Simulation summary

Compound; Symmetry; Case; Method; Result
Al₂Mg₂S₃Te₂; P3̄m1; -; rVV10; lowest Γ-point phonon frequency excluding acoustic modes (imaginary reported as negative) 31.49 1/cm
GaLiSe₂; I4̄2d; -; r2SCAN; harmonic mean of the directional hole effective masses 0.489 m0
CdZn2SeTe2; P2; -; SCAN+rVV10; CBM effective mass 0.07 m0
AgV; P4/nmm; -; vdW-DF; D(E) averaged from about 0.2 eV below to about 0.2 eV above EF 0.929 states/eV per atom
LiO₂Cl; Cmcm; -; r2SCAN; ε(0) 5
Ga₂In₂S₃Se; P3m1; pressurized to 3 GPa; r²SCAN+D3(BJ); "a 3.693 Å; cell parameter along the c axis 15.49 Å; crystallographic density Dx 4.939 g/cm^3; ⟨dNN⟩ 2.435 Å"
NbAlO₄; Pnc2; -; Hartree-Fock; lowest Γ-point phonon frequency excluding acoustic modes (imaginary reported as negative) 153.6 1/cm
ThBaRb₂Te₄; P2/m; -; r²SCAN+D3(BJ)-ATM+SOC; formation energy from the elements -1.6 eV/atom